Simulation summary

formula, space group, theory, elastic constant C13 [GPa], elastic constant C33 [GPa], elastic constant C44 [GPa], Poisson's ratio (Hill average), longitudinal speed of sound in a polycrystal [km/s], transverse speed of sound in a polycrystal [km/s]
RhKTe2, P-3m1, PBEsol, 26.63, 59.96, 22.13, 0.266, 3.658, 2.064
CsLiSe, P4/nmm, PBEsol, 13.86, 28.48, 10.86, 0.238, 2.953, 1.731